First-principles data

1. orthorhombic carbon disulphide [Cmce], -2.4% (001) biaxial strain, out-of-plane dimension fixed: HLE16 calculated band gap 3.70 eV
2. monoclinic SiSSe [P21/c], +2% [001] uniaxial strain: HSE06+D3 volume 26.4 Å³/atom
3. tetragonal Ca5Ga4Sn [P4/mmm]: vdW-DF3-opt1 near-Fermi-level density of states (DOS, window half-width ≈ 0.2 eV) 0.445 states/eV per atom
4. tetragonal Au2CuIn [P4/mmm]: r2SCAN-L near-Fermi-level density of states (DOS, window half-width ≈ 0.2 eV) 0.287 states/eV per atom, ⟨vF⟩ 11.60 10⁵ m/s